When BaPd₂SnAs (I4/mmm) is calculated with r2SCAN, the reflectance (450 nm) is 39 %, the reflectance (550 nm) is 48 %, the reflectance (633 nm) is 52 % and the reflectance (650 nm) is 52 %.

We ran r2SCAN on Sr₃Ag₃Au₂ (Cmcm) and found that its reflectance (450 nm) is 57 %, its reflectance (550 nm) is 57 %, its reflectance (633 nm) is 57 % and its reflectance (650 nm) is 56 %.

We ran r²SCAN+rVV10 on PbY₅Te₄ (I4/m) and found that its reflectance (450 nm) is 31 %, its reflectance (550 nm) is 35 %, its reflectance (633 nm) is 32 % and its reflectance (650 nm) is 31 %.

When BaIn2Sn (P21/m) is calculated with r2SCAN, the reflectance (450 nm) is 56 %, the reflectance (550 nm) is 54 %, the reflectance (633 nm) is 54 % and the reflectance (650 nm) is 54 %.

We ran r²SCAN+rVV10 on Y₆Te₂Se (C2/m) and found that its reflectance (450 nm) is 38 %, its reflectance (550 nm) is 46 %, its reflectance (633 nm) is 49 % and its reflectance (650 nm) is 49 %.

When AcMg₂Ag (Cmcm) is calculated with r2SCAN, the reflectance (450 nm) is 63 %, the reflectance (550 nm) is 69 %, the reflectance (633 nm) is 68 % and the reflectance (650 nm) is 68 %.

We ran r2SCAN on FeCuAl2 (Fm-3m) and found that its reflectance (450 nm) is 47 %, its reflectance (550 nm) is 59 %, its reflectance (633 nm) is 62 % and its reflectance (650 nm) is 61 %.

When Sr₂Pd₃Zn₂ (C2/m) is calculated with r2SCAN, the reflectance (450 nm) is 44 %, the reflectance (550 nm) is 47 %, the reflectance (633 nm) is 52 % and the reflectance (650 nm) is 53 %.